First-principles data

1. YbZn₁₁ (space group No. 141), In substitutional on Zn (site 1 of 3), substitution level 1/22: DFT-PBEsol ΔE_sub 0.35 eV